Computed values

Crystal	Symmetry	System	Functional	Computed electronic band gap [eV]
ZnGePAs	I2₁2₁2₁	under uniaxial strain of +1% in the [010] direction	GLLB-SC	1.01